First-principles data

| Formula | Symmetry | System | expt. | Method | Formation enthalpy [eV per atom] |
|---|---|---|---|---|---|
| Ni2Cu5Sn6Sb2 | P-3m1 | - | - | r²SCAN | 0.0 |
| calcium ferrite (CaFe2O4) | - | - | formation enthalpy = -1476.5 kJ/mol (298 K) | r2SCAN+U | -2.2 |
| CaPd9Hg2 intermetallic | I4/mmm | - | - | r²SCAN | -0.3 |
| vanadium copper carbide V15CuC16 | Im-3m | non-spin-polarized | - | r²SCAN | -0.4 |
| CsYAu4 | P6/mmm | - | - | r²SCAN | -0.6 |
| stibioclaudetite (SbAsO3) | - | - | - | r2SCAN+D4 | -1.4 |
| yttrium zirconium arsenide YZrAs2 | P63/mmc | - | - | r²SCAN | -1.5 |
| Cs6Ta5NbBrF35 | P1 | - | - | r2SCAN+rVV10 | -3.5 |
| ScH2Cl | P-3m1 | - | - | r²SCAN | -1.2 |
| Cu29Be3Ge4 | Cm | - | - | r²SCAN | 0.0 |
| Sc2TaC2Br | R-3m | - | - | r²SCAN | -0.9 |
| GaAsO4 | Cmcm | - | GaAsO4 (P3121): formation enthalpy = -240.6 kcal/mol (298 K) | r2SCAN+rVV10 | -1.7 |
| barium indium tin bromide Ba3In2Sn2Br2 | P63/mmc | - | - | r2SCAN+rVV10 | -1.3 |
| Ti8GaGe2As | Pmm2 | non-spin-polarized | - | r²SCAN | -0.6 |
| CsPdSe | C2/m | - | - | r²SCAN | -0.8 |
| Lu4Pd3 intermetallic | I4/mmm | - | - | r²SCAN | -0.8 |